Within HISS, the (001) surface of ScGe2 (Cmcm) (9.4 Å film) (remark: doubtful: it includes the strain energy of another functional's geometry) is found to have an E_surf of 1.2 J m-2.
Within r2SCAN meta-GGA, a neutral I monovacancy (site 2 of 3) in Cu1 I3 (P-1, No. 2) (supercell of 32 atoms, under copper-rich conditions) is found to have a formation energy E_f of 0.2 eV.
Within r2SCAN meta-GGA, Mo1 Ta3 W2(110) (P4/mmm, No. 123) (thickness t = 4.5 Å) is found to have a theoretical band gap of 0.0 eV.
Within DFT (PBEsol), Y substituting for Ba in As2 Ba1 Mn2 (I4/mmm, No. 139) (sublattice concentration 1/5) is found to have an a of 3.976 Å, a lattice parameter c of 12.72 Å, a ⟨d_NN⟩ (dopant site, 20-fold coordination) of 3.607 Å and a change in cell volume per atom of -3.991 %.
Neutral interstitial C in Al1 Nb2 Ru4 Ti1 (R-3m, No. 166) (cell size N_atoms = 32) was studied in optB88-vdW, where its N(E) within ~0.4 eV of E_F equals 0.436 states/eV per atom.
Ba1 Ca1 Ga2 Pt2(11-20) (P-3m1, No. 164) (thickness t = 6.6 Å) was studied in vdW-DF (remark: doubtful), where its N(E) within ~0.2 eV of E_F equals 0.575 states/eV per atom.
Within Stillinger-Weber (force field), Cd1 Hg3 S10 Zn6 (Pm, No. 6) is found to have an atomic volume of 22 A^3/atom.
The (101) surface of AgIn8 (I4/mmm) (8.2 Å film) was studied in r2SCAN meta-GGA (remark: doubtful: the cells may differ in a second way, such as a distortion that only some of them made, so their differences needn't come from the stated change), where its electron work function equals 3.8 eV.
Al3 Au4 Ti4 Tl1 (P-43m, No. 215) was studied in r2SCAN meta-GGA, where its bulk modulus B equals 126 GPa.
Within DFT-LDA, a neutral Sr interstitial in Hf1 Ir1 O6 Sr2 (C2/m, No. 12) (30-atom supercell, referenced to the pure elements) (remark: doubtful: it includes the strain energy of another functional's geometry) is found to have a formation energy E_f of 1.2 eV.
Sb substituting for Te in Rb1 Sc1 Te2 (R-3m, No. 166) (sublattice concentration 1/14) was studied in r2SCAN meta-GGA, where its a equals 4.301 Å, its lattice parameter c equals 25.59 Å and its change in cell volume per atom equals -0.423 %.
cubic BaSnO3 (Pm-3m, No. 221) was studied in DD-r²SCANH, where its theoretical widest DOS gap near the Fermi level E_F equals 3.568 eV and its theoretical energy separation between the highest filled and lowest empty states equals 3.568 eV. When it is measured, the band gap is 2.99 eV (cubic perovskite, single crystal, 297 K, indirect, optical transmission).
A neutral Ti-on-Al antisite in Ti2Pt2Cu2InAl (P-4m2) (32-atom cell, from the pure elements) was studied in HSE06 hybrid DFT (remark: doubtful: it includes the strain energy of another functional's geometry), where its formation energy E_f equals 1.1 eV.
The (010) surface of HgZn2O3 (Fdd2) (5.1 Å film) was studied in r²SCAN+SOC (remark: doubtful: it includes the strain energy of another functional's geometry), where its E_surf equals 0.6 J m-2.
Within r2SCAN meta-GGA, a neutral S monovacancy (site 1 of 2) in S3 Se2 Te1 Zn6 (C222, No. 21) (cell size N_atoms = 24) is found to have a theoretical widest DOS gap near the Fermi level E_F of 2.123 eV and a theoretical energy separation between the highest filled and lowest empty states of 2.123 eV.
Nb2 Si2 W1 (P4/mbm, No. 127) was studied in HSE06 hybrid DFT, where its atomic volume equals 15 A^3/atom.
Neutral S on the Sn site (site 2 of 2) in Hf3 S3 Se7 Sn2 (P3m1, No. 156) (cell size N_atoms = 45) was studied in AM05, where its theoretical widest DOS gap near the Fermi level E_F equals 0.672 eV and its theoretical energy separation between the highest filled and lowest empty states equals 0.672 eV.
Within rev-vdW-DF2, As2 Sr3(100) (Immm, No. 71) (thickness t = 9.1 Å) (remark: doubtful: it includes the strain energy of another functional's geometry) is found to have an E_surf of 0.8 J m-2.
Within r2SCAN meta-GGA, Fe substituting for Sn in Ir1 Sn1 (P-3m1, No. 164) (sublattice concentration 1/18) (remark: doubtful) is found to have a net spin magnetic moment per cell of 4.32 μB.
Within DFT (PBEsol), Cd5 Te6 Zn1 (P31m, No. 157) is found to have an atomic volume of 33 A^3/atom.
Within r2SCAN meta-GGA, N substituting for C (next to 4 Si) in Ta2TiSi2C5 (P3m1) (1 in 15) is found to have a N(E) within ~0.4 eV of E_F of 0.365 states/eV per atom.
Cu3 Ru5 V1 (Imm2, No. 44) was studied in HSE03 (remark: doubtful: it includes the strain energy of another functional's geometry), where its alloy formation enthalpy from the I4/mmm parent compounds VRu8 and VCu8 equals 54.56 meV atom⁻¹.
A neutral vanadium monovacancy (11-fold site) in Hf1 P4 V6 (P-6m2, No. 187) (33-atom supercell, referenced to the pure elements) was studied in MACE-MPA-0 (machine-learned potential), where its formation energy E_f equals 2.1 eV.
Within PBEsol+DMFT, Te substituting for Mo in wolframite-type NiMoO4 (P2/c) (1 in 4) (remark: not the ground state) is found to have a largest long-lived d-shell local moment in the paramagnetic state of 1.831 μB and a maximum short-time (τ = 0) d-shell moment of 1.882 μB.